Calculations on the gas-phase dissociative ionization e⁻ + Fe(CO)3(SMe2) → Fe(CO)3⁺ + Me2S + 2 e⁻ with ωB97M-V//ωB97X-D3(BJ) (remark: not checked against measurements; far from the other functionals; a ground state's spin is unsure) yield a thermochemical threshold energy at 0 K of 7.83 eV. Calculations on electron-impact ion-pair formation of V⁺ and S⁻ from gas-phase VS with CCSD(T)//ωB97X-D3(BJ) (remark: not checked against measurements; some of this molecule's thresholds have a large triples correction) yield a thermochemical threshold energy at 0 K of 9.18 eV.